DFT results

[r²SCAN] Rb3Y2ScO6 [C2/m]: electron density of states mass = 1.3 m_e, effective density of conduction states at 300 K = 3.5e+19 per cm³, distance to the next conduction band = 0.86 eV, hole mass = 2.4 m_e, hole density of states mass = 8.9 m_e, effective density of valence states at 300 K = 6.7e+20 per cm³
[r²SCAN] NaAg2GaF8 [#12]: electron density of states mass = 12 m_e, effective density of conduction states at 300 K = 1e+21 per cm³, distance to the next conduction band of its spin = 0.03 eV, hole mass = 5.2 m_e, hole density of states mass = 9.2 m_e, effective density of valence states at 300 K = 7e+20 per cm³
[r2SCAN+U] NaZr2TiF11 [#12]: electron density of states mass = 7.4 m_e, effective density of conduction states at 300 K = 5e+20 per cm³, distance to the next conduction band of its spin = 0.16 eV, distance to the conduction bottom of the other spin = 0.05 eV, hole mass = 14 m_e, hole density of states mass = 7.6 m_e
[r²SCAN] PbVO2(SeO3)F [#61]: electron density of states mass = 18 m_e, effective density of conduction states at 300 K = 1.9e+21 per cm³, distance to the next conduction band = 0.00 eV, hole mass = 4.1 m_e, hole density of states mass = 3.2 m_e, effective density of valence states at 300 K = 1.4e+20 per cm³
[r²SCAN] SrCaZnAsP [#36]: electron density of states mass = 0.49 m_e, effective density of conduction states at 300 K = 8.7e+18 per cm³, distance to the next conduction band = 1.06 eV, hole mass = 0.54 m_e, hole density of states mass = 0.67 m_e, effective density of valence states at 300 K = 1.4e+19 per cm³
[r²SCAN] LiCuAl2S4 [#82]: electron density of states mass = 0.44 m_e, effective density of conduction states at 300 K = 7.4e+18 per cm³, distance to the next conduction band = 0.32 eV, hole mass = 5.9 m_e, hole density of states mass = 15 m_e, effective density of valence states at 300 K = 1.5e+21 per cm³
[r²SCAN] CuCoSnS4 [#74]: electron density of states mass = 1.8 m_e, effective density of conduction states at 300 K = 5.8e+19 per cm³, distance to the next conduction band = 0.00 eV, hole mass = 1.6 m_e, hole density of states mass = 3.2 m_e, effective density of valence states at 300 K = 1.4e+20 per cm³
[r2SCAN+rVV10] YIn3Se6 [#11]: electron density of states mass = 0.12 m_e, effective density of conduction states at 300 K = 1.1e+18 per cm³, distance to the next conduction band = 0.64 eV, hole mass = 1.1 m_e, hole density of states mass = 2.1 m_e, effective density of valence states at 300 K = 7.6e+19 per cm³
[r²SCAN] LiB5O7(OH)2 [#14]: electron density of states mass = 0.62 m_e, effective density of conduction states at 300 K = 1.2e+19 per cm³, distance to the next conduction band = 0.55 eV, hole mass = 15 m_e, hole density of states mass = 17 m_e, effective density of valence states at 300 K = 1.8e+21 per cm³
[r2SCAN+rVV10] Ra3Zr2S7 [#139]: electron density of states mass = 0.77 m_e, effective density of conduction states at 300 K = 1.7e+19 per cm³, distance to the next conduction band = 0.05 eV, hole mass = 1.6 m_e, hole density of states mass = 2.5 m_e, effective density of valence states at 300 K = 9.9e+19 per cm³
[r²SCAN] CeMgS3 [#11]: electron density of states mass = 40 m_e, effective density of conduction states at 300 K = 6.3e+21 per cm³, distance to the next conduction band = 0.00 eV, hole mass = 0.41 m_e, hole density of states mass = 0.42 m_e, effective density of valence states at 300 K = 6.9e+18 per cm³
[r2SCAN+rVV10] ordered Rb0.5K0.25Na0.25Cl [#74]: electron density of states mass = 0.44 m_e, effective density of conduction states at 300 K = 7.2e+18 per cm³, distance to the next conduction band = 0.96 eV, hole mass = 4.0 m_e, hole density of states mass = 7.1 m_e, effective density of valence states at 300 K = 4.7e+20 per cm³